compound	space group	theory	result
CaAg<sub>6</sub>F<sub>12</sub>	P1, triclinic	r2SCAN meta-GGA	nearest-neighbour Ag–F distance 2.07 angstrom; nearest-neighbour Ca–F distance 2.19 angstrom
Nb<sub>2</sub>CuAs	P2<sub>1</sub>/m, monoclinic	r2SCAN meta-GGA	unscreened Drude plasma energy 2.35 eV; lowest of the three principal unscreened plasma energies 2.07 eV; lowest bulk plasmon energy 19.59 eV; solar-weighted absorptance of an optically thick sample 44 %; daylight transmission at 10 nm thickness 21 %; width of the hyperbolic region 0.00 eV
MgAgCd<sub>2</sub>	Pmmn, orthorhombic	r2SCAN meta-GGA	formation energy from the elements -0.1 eV/atom
NaAgC2	P4/mmm	r2SCAN meta-GGA	average atomic basin volume of sodium from Bader analysis 9.7 Å³; average atomic basin volume of silver from Bader analysis 30.3 Å³; average atomic basin volume of carbon from Bader analysis 16.7 Å³
RuPtIn<sub>2</sub>	P4/mmm, tetragonal	r2SCAN meta-GGA	saturation magnetization 0.036 T; spin polarization of the density of states at the Fermi level 8 %
Sr<sub>3</sub>V<sub>2</sub>H<sub>2</sub>O<sub>5</sub>	Immm, orthorhombic	r2SCAN meta-GGA	density-of-states mass of conduction electrons 2.1 mₑ; effective density of states at the conduction band edge at 300 K 7.4e+19 cm⁻³; E(next same-spin CB) − E(lowest CB) 0.60 eV; hole effective mass 3.7 mₑ; valence band DOS mass 11 mₑ; effective density of states in the valence band at 300 K 8.9e+20 cm⁻³
CaU(PO<sub>4</sub>)<sub>2</sub>	Pnma, orthorhombic	r²SCAN+U shifted to the HSE06 gap	direct absorption onset at α = 1 μm⁻¹ 3.41 eV; calculated optical absorption onset relative to E<sub>g</sub> 0.16 eV; direct absorption onset at α = 10 μm⁻¹ 6.28 eV; absorption coefficient at 589 nm from direct transitions 0.00 per μm; ideal solar conversion efficiency of a 0.5 micron thick PV cell without phonon-assisted absorption 1.1 %
LaAc4N5	I4	r2SCAN meta-GGA	energy spacing of the two uppermost valence bands 0.43 eV
CsLiPbF₆	P312	r2SCAN meta-GGA	V/N 19 Å³/atom
Ti<sub>5</sub>Ru<sub>6</sub>Sb	Immm, orthorhombic	r2SCAN meta-GGA	elastic stiffness constant C<sub>44</sub> 112 GPa; elastic stiffness constant C<sub>55</sub> 144 GPa; elastic stiffness constant C<sub>66</sub> 112 GPa
KCuAm<sub>2</sub>Se<sub>4</sub>	Cmcm, orthorhombic	r²SCAN+rVV10	Cu-3d N(E<sub>F</sub>) per eV per Cu atom 0.27; Am-6d N(E<sub>F</sub>) per eV per Am atom 0.093; Am-5f N(E<sub>F</sub>) per eV per Am atom 1.65; Se-4p N(E<sub>F</sub>) per eV per Se atom 0.31
Hf<sub>7</sub>ZrO<sub>16</sub>	P-1, triclinic	r2SCAN meta-GGA	bulk modulus divided by modulus of rigidity 2.00; longitudinal elastic wave velocity (v<sub>l</sub>) 5.96 km s⁻¹; transverse sound velocity 3.27 km s⁻¹; average speed of sound 3.64 km s⁻¹; Θ<sub>D</sub> 479 K; amorphous limit of the lattice thermal conductivity 1.4 W/m·K